According to PET-MAD-S 1.6 (machine-learned potential), the N_Se defect in tetragonal Ta2Se [P4/nmm, tetragonal] (1 in every 8 substituted) (remark: doubtful: it includes the strain energy of another functional's geometry) has a substitutional energy of 0.1 eV.
According to HISS, the neutral C_i defect in hexagonal Sc3ZnO [P63/m, hexagonal] (30-site supercell) has a density of states within about 0.4 eV of the Fermi energy of 0.534 states/eV per atom.
At the PBEsol level, orthorhombic NaCuCd4In2S8 [Amm2, orthorhombic] shows a hole effective mass (harmonic mean over directions) of 0.337 m_e, a median optical transition energy E_med of 4.823 eV and an alloy formation enthalpy from the Fmm2 parent compounds NaCd2InS4 and CuCd2InS4 of 14.52 meV atom⁻¹.
At the PBEsol level, the neutral V_Mg defect in rhombohedral SrMg2ScAu4 [R-3m, rhombohedral] (32-site supercell) shows a density of states within about 0.4 eV of the Fermi energy of 0.549 states/eV per atom.
According to PBEsol, rhombohedral perovskite LaNiO3 (11-20) (8.1 Å thick) (remark: doubtful) has a surface energy σ of 1.2 J/m2.
At the HLE16 level, Zn5SSe3Te [P1] shows a calculated largest eigenvalue gap in the neighborhood of the Fermi level of 2.120 eV and a calculated E_LUMO − E_HOMO of 2.120 eV.
According to r²SCAN, cubic K2HfTeO6 [Fm-3m, cubic] has a calculated largest eigenvalue gap in the neighborhood of the Fermi level of 3.229 eV and a calculated E_LUMO − E_HOMO of 3.229 eV.
According to HSE06, the Fe_Al defect (5-fold site) in orthorhombic La2CuGa4Al3 [C222, orthorhombic] (1 in every 9 substituted) has a density of states within about 0.4 eV of the Fermi energy of 0.225 states/eV per atom, a spin polarization near E_F of -1.12 %, a total spin moment per cell of 2.792 μB and a maximum site-projected spin moment of 2.896 μB.